We ran PBEsol ΔSCF on r2SCAN geometries on germanium replacing aluminum complexed with scandium replacing aluminum in w-AlN (charge -1, atom: Sc with 4 N at 1.99 to 2.14 Å, part of the defect) (remark: such values missed their lab check, which had only other elements) and found that its core-level Sc 2p binding-energy shift (relative to Sc on Al's site at charge 0) is -0.92 eV.
When scandium replacing magnesium complexed with the hydrogen interstitial in B1 MgO (charge 0, atom: Sc with 1 H at 1.72 Å and 6 O at 2.17 to 2.19 Å, part of the defect) is calculated with HSE06 ΔSCF on r2SCAN geometries (remark: such values missed their lab check, which had only other elements), the core-level Sc 2p binding-energy shift (relative to Sc on Mg's site at charge +1) is -1.64 eV.